DFT results

Crystal  Symmetry  System  Theory  Remark  Result
TiNiGeSi  Pm  biaxially strained by +0.8% in the (001) plane  PBEsol  -  mean atomic volume 14 Å³/atom
ordered Si0.5Ge0.5  P3m1  -  HSE06  -  computed min. direct gap 1.478 eV
CoPt2NiSi4  Pm  biaxially strained by +4.5% in the (001) plane  PET-OMat-S (machine-learned potential)  -  mean atomic volume 14 Å³/atom
Zr3TiO8  Amm2  -  SCAN  doubtful: it includes the strain energy of another functional's geometry  ΔHf -3.7 eV/atom